compound; symmetry; system; theory; remark; spin population summed over all As atoms [electrons]; spin population summed over all Ga atoms [electrons]; spin population summed over all Te atoms [electrons]
zinc-blende GaAs; F-43m; Te on As's site next to a vacancy of Ga, charge 0, spin 1, about C3v symmetry; r²SCAN on HSE06 geometries; "the ground state is unsure; probably depends on the cell's size"; 1.73; 0.26; 0.02